{"compound": "gaseous TaCl2(OMe)", "system": "name: dichloro(methoxo)tantalum", "method": "G0W0@ωB97X-D3(BJ)//ωB97X-D3(BJ)", "remark": "not checked against measurements; spin-contaminated", "binding energy of occupied level 7 (counted from the highest, with levels of like energy grouped) [eV]": 13.5, "binding energy of occupied level 8 (counted from the highest, with levels of like energy grouped) [eV]": 13.8, "binding energy of occupied level 9 (counted from the highest, with levels of like energy grouped) [eV]": 16.6, "binding energy of occupied level 10 (counted from the highest, with levels of like energy grouped) [eV]": 17.0, "binding energy of occupied level 11 (counted from the highest, with levels of like energy grouped) [eV]": 23.2, "binding energy of occupied level 12 (counted from the highest, with levels of like energy grouped) [eV]": 24.8}